[HISS] YAu4 [C2/m], (100) surface, 10.0 Å film: electronic density of states near the Fermi level (within about 0.2 eV) = 0.318 states/eV per atom
[SevenNet-l3i5+D3(BJ) (machine-learned potential)] RbNa2Au3Bi2 [R-3m, no. 166]: volume per atom = 27 A^3/atom
[vdW-DF3-opt1] SrMgZnGa2 [I-4m2], (100) surface, 8.7 Å film: electronic density of states near the Fermi level (within about 0.2 eV) = 0.507 states/eV per atom
[MS0] orthorhombic perovskite NaUO3, Cl_O center (4-fold site), on 1 of 24 sublattice sites (remark: doubtful: it includes the strain energy of another functional's geometry): ΔE_sub = 3.6 eV
[DFT (PBEsol)] Cs2NbOCl5 [I4mm], neutral Cl vacancy (site 2 of 2), 36-atom cell (remark: doubtful): total magnetic moment per cell = 0.500 μB, maximum local spin moment = 0.174 μB
[AM05] K2TeI2Br2 [Fmmm, no. 69]: effective mass of electrons = 0.46 m0
[TM] HfAuN, slab cut parallel to the (010) plane, thickness t ≈ 10 Å (ordered-cell indices): electronic density of states near the Fermi level (within about 0.2 eV) = 0.316 states/eV per atom
[HISS] LaPt2Zn2 [I4/mmm], (100) surface, 8.0 Å film: computed VBM–CBM gap = 0.0 eV
[PBE0-1/3] Sr3NiPtO6 [R-3c], neutral Pt interstitial, 44-atom cell: computed widest gap in the density of states around EF = 4.317 eV, computed HOMO-LUMO energy gap ΔEHL = 4.317 eV, total magnetic moment per cell = 8 μB, maximum local spin moment = 1.774 μB
[HSE06 hybrid DFT] Mg2Cd4Se3Te3 [Cm, no. 8], neutral v_Se center (site 2 of 3), 36-atom simulation cell: computed widest gap in the density of states around EF = 1.913 eV, computed HOMO-LUMO energy gap ΔEHL = 1.913 eV
[DD-RSH-CAM] FrTl3I4 [Cmmm]: computed widest gap in the density of states around EF = 3.876 eV, computed HOMO-LUMO energy gap ΔEHL = 3.876 eV
[B3PW91] MnAt2 [C2/m, no. 12], neutral Mn_At center, 36-atom simulation cell (remark: doubtful): computed widest gap in the density of states around EF = 1.353 eV, computed HOMO-LUMO energy gap ΔEHL = 1.353 eV